First-principles data

With the RPA on the rivals' mixture (on r2SCAN's orbitals), we obtain for HfPt5Al (space group P4/mmm, tetragonal) a RPA energy relative to competing phases of 43 meV/atom. With derived from HSE06, and from the study of self-trapping (r2SCAN+rVV10, with the carrier's self-interaction removed), with any spin-orbit correction, we obtain for InSnF5 (space group P2/c, monoclinic) a calculated bandgap with any SOC correction, minus the depth of the hole polaron level of 1.64 eV. With r²SCAN, we obtain for the (10-10) surface of LaCo3Pt2 (space group P6/mmm) a work function Φ of 2.52 eV. Calculations on RbSc3Zr4B12O2 (space group P-6m2, hexagonal) with r²SCAN yield a net magnetic moment μ of 0.00 μ_B/atom. With r²SCAN, we obtain for Ca2FeAlO6 (space group P21/c, monoclinic) a net magnetic moment μ of 0.00 μ_B/atom. Calculations on Ca17CuMo5ReO36 (space group P1, triclinic) with HSE06 yield a calculated E_g^SOC of 1.53 eV. With r²SCAN, we obtain for ScZr2N3 (space group Pnma, orthorhombic) a mass density of 6.31 g/cm³, an E_compound − E_competing phases of 2 meV/atom, a cohesion energy of 7.01 eV atom⁻¹ and a D(E_F) of 0.26 per eV per atom. Calculations on AuVO4 (space group C2/c, monoclinic) with r2SCAN+U yield a net magnetic moment μ of 0.00 μ_B/atom. Calculations on a dilute Cu solute in Ti5N4 (space group P-3m1) with r²SCAN yield a Cu solution energy E_sol of 2.08 eV, a solution energy of Cu referenced to its chemical potential at saturation of 2.11 eV, a Cu impurity relaxation volume Ω_rel of 11.0 Å3 and a solution enthalpy difference (at saturation minus from the element) of 0.02 eV. Calculations on Eu3PtCl3 (space group I4132, cubic) with r2SCAN+rVV10 yield a net magnetic moment μ of 3.14 μ_B/atom. Calculations on the (01-12) facet of RhAg12Au7Zn8 (space group R3m, rhombohedral) with r²SCAN yield a surface energy σ of 0.92 J m⁻². Calculations on the (110) facet of Li3Ba3LaSm2O9 (space group C2221, orthorhombic) with r2SCAN+rVV10 (remark: 4f levels left out) yield an IE (semilocal DFT) of 3.89 eV and an electron affinity at the semilocal level of 0.46 eV. Calculations on ZnBe3Se3S (space group Pmn21, orthorhombic) with r2SCAN+rVV10 yield a net magnetic moment μ of 0.00 μ_B/atom. With r²SCAN, we obtain for Sc6Rh8Pb3 (space group P-3m1, trigonal) a formation energy per atom of -0.81 eV atom⁻¹. Calculations on Ba7Cu8PtSi16O48 (space group P1) with HSE06 yield an E_compound − E_competing phases of 24 meV/atom. Calculations on the (0001) facet of Zr3In2N2 (space group R-3m, rhombohedral) with r²SCAN (remark: on (0001), next to In) yield a dissociative adsorption barrier of gas-phase H2O (r2SCAN) of 0.74 eV, an E_a(H2O* dissociation, r2SCAN) of 1.03 eV, a TS energy for H2O bond scission calculated with the r2SCAN meta-GGA of 0.74 eV and an adsorption energy ΔE_ads of H2O dissociated into neighboring fragments, calculated with r2SCAN of -0.13 eV. Calculations on KBe4P3 (space group R-3m, rhombohedral) with HSE06 yield a calculated E_g of 1.32 eV. Calculations on KBaCdPTe (space group Cmc21, orthorhombic) with r2SCAN+rVV10 yield a formation energy per atom of -1.01 eV atom⁻¹. Calculations on Ba3NiScSiO4 (space group P4/nmm, tetragonal) with r2SCAN+rVV10 yield a G of 42 GPa and an elastic modulus of 109 GPa. Calculations on BaBeO2 (space group R-3c, rhombohedral) with r²SCAN yield a net magnetic moment μ of 0.00 μ_B/atom. Calculations on Ba8ZnB6N12 (space group Fd-3m, cubic) with HSE06 yield a calculated E_g of 3.20 eV. Calculations on Y2SeS2 (space group Ibca, orthorhombic) with r2SCAN+rVV10 yield a net magnetic moment μ of 0.00 μ_B/atom. With r2SCAN+rVV10, we obtain for the (10-2) facet of Ba7Bi2Te4 (space group P1, triclinic) a surface energy σ of 0.54 J m⁻². Calculations on the (01-11) surface of PdRhTe2 (space group P-3m1) with r²SCAN yield a work function Φ of 4.76 eV.